Calculated properties

* beta-Si3N4 in P63/m, Zn on Si's site, charge 0, spin 1, about Cs symmetry, nucleus: Si with 4 N at 1.66 to 1.76 Å, 3.52 Å from the atom with the most spin, mean of 2 alike: PBEsol on HSE06 geometries (remark: the isotropic part lacks core polarization) isotropic part of the ²⁹Si hyperfine tensor 3.21 MHz, axial component b of the ²⁹Si hyperfine tensor (A∥ = a + 2b) -0.14 MHz
* pristine NiAl(110), F atom (in F5W; bonded to W; one of 2 alike) of reacted WF6 (split into F5W (on Al and Ni) and F (on Al)), adsorption density 1.08 nm⁻²: r2SCAN ΔSCF on r2SCAN+rVV10 geometries (remark: not checked against measurements; other products may be lower) F 1s CLS vs. W-bonded F in gas-phase WF₆ (WF of the adsorbate-free surface added) -4.11 eV, initial-state component of the F 1s binding energy shift with respect to F bound to W in gaseous WF₆, vacuum-referenced by adding the adsorbate-free surface's work function -1.23 eV, electronic relaxation part of the work-function-corrected fluorine 1s XPS shift vs. F attached to W in WF₆ vapour (Φ of the adsorbate-free surface added) -2.88 eV
* hexagonal rhodium monoboride, (0001)-oriented single crystal, current in the (0001) plane at 90° to [112̄0], completely diffuse boundary scattering at the surfaces: r2SCAN + a Boltzmann size-effect model (remark: not checked against measurements; its bulk resistivity comes from a calculation that missed its lab check) resistivity at 295 K for a film thickness of 5 nm 24.5 micro-ohm cm, resistivity at 295 K for a film thickness of 10 nm 17.5 micro-ohm cm, resistivity at 295 K for a film thickness of 20 nm 13.4 micro-ohm cm
* bare Ru(0001), N atom (bonded to O, and to 3 Ru of the surface) of intact adsorbed NO, coverage 0.99 per nm²: PBEsol ΔSCF on r2SCAN+rVV10 geometries (remark: not checked against measurements) N 1s BE shift from N with 3 bonded H neighbors in NH₃ vapor (WF of the adsorbate-free surface added) -0.32 eV
* a-SiBCN containing 8 at.% H (Si₂₈B₂₄N₅₄C₈H₁₀ cell), reaction B-C + NH3 → B-NH2 + H-C of one molecule with one B-C bond, at one 1.62 Å bond picked as typical, with the attacked B bonded to 2 N and 1 C, and the leaving C to 3 B and 1 Si at angles of 104°, 113° and 133° to the bond, with the molecule beside it, before it reacts: r2SCAN+rVV10 (remark: the glass is a bond-switching model; other bonds change too) r(B_attacked–C_leaving) 1.60 Å, separation between the B under attack and the incoming molecule's N 2.96 Å, distance d(N–H) between the molecule's N and the H being transferred 1.02 Å, distance between the leaving-group carbon and the transferring hydrogen 3.62 Å
* α-cristobalite SiO₂(101) slab bearing 4.9 single silanols (≡Si-OH) per square nanometer of surface, band of the skeletal bend at Si bonded to three Cl and O (mixed with the antisymmetric Si-Cl stretch of Cl bonded to Si; bend of OH bonded to Hf; one mode per cell) at the reacting site after the step Hf-O-H* + SiCl4 → Hf-O-SiCl3* + HCl (earlier: HfCl4 binds at O-H and loses Cl as HCl, then H2O replaces the grafted group's Cl with OH, releasing HCl (three times)), slab model with a cell area of 1.6 nm²: r2SCAN+rVV10 (remark: not checked against measurements; the product may have lower forms) infrared band strength per cell for out-of-plane polarisation 140 km/mol
* gas-phase dissociative ionization e⁻ + TiF2(NMe2) → TiF(NMe2)⁺ + F + 2 e⁻: r2SCAN-D4//ωB97X-D3(BJ) (remark: not checked against measurements) thermochemical threshold at 0 K 13.17 eV
* single Mn atom on free-standing graphene with a 3-atom vacancy cluster (trivacancy): r2SCAN+rVV10 (remark: this method missed its lab check) −ΔE_ads at the most stable site, relative to the free atom 5.80 eV, adsorption energy at the most stable site relative to bulk Mn, negative if more stable than the bulk -2.35 eV, energy at the most stable site relative to an adatom on the pristine sheet -5.39 eV
* the reaction AlI3* + ScI3* → AlI4* + ScI2* on Al/Sc-terminated Al3Sc(111): harmonic transition-state theory on r2SCAN+rVV10//rev-vdW-DF2 (remark: the same calculation in rev-vdW-DF2 missed its lab check on barriers; the barrier may be too low, as DFT didn't follow the whole path; only an estimate, as no saddle converged) log10 k_fwd (s⁻¹ per site, unit coverages) at 200 °C -5.4, log10 k_fwd (s⁻¹ per site, unit coverages) at 300 °C -2.1, log10 k_fwd (s⁻¹ per site, unit coverages) at 400 °C 0.1
* heterostructure of monolayer Bi₂Se₃ on polar monolayer α-In₂Se₃, 1×1-on-1×1 heterostructure, misfit strain in the polar layer, its tetrahedral side in contact, its dipole directed toward Bi₂Se₃: rev-vdW-DF2 (remark: not checked against measurements) conduction-band minimum (CBM) energy of Bi₂Se₃, with the vacuum level below the polar layer set to zero -6.356 eV
* amorphous ternary In-Sc-O oxide, In:Sc = 5:1 by atom count: HSE06 (remark: a learned potential made the glass; not checked against measurements) CBM projected onto In, as a share of the total 42 %, CBM projected onto Sc, as a share of the total 2 %, CBM projected onto O, as a share of the total 55 %
* inward transport of oxygen atoms at the (111)-oriented iridium surface, O coverage 5.2 nm⁻² (3 per cell), least strongly bound atom, lowest-energy adsorption site → lowest-energy subsurface site (depth ≤ 2.15 Å), others stay on the surface: rev-vdW-DF2 + harmonic transition-state theory (remark: not checked against measurements; rough, as the saddle is mainly a motion of other atoms) log10 k (k in s⁻¹) at 200 °C -20.7, log10 k (k in s⁻¹) at 300 °C -14.9, log10 k (k in s⁻¹) at 400 °C -10.8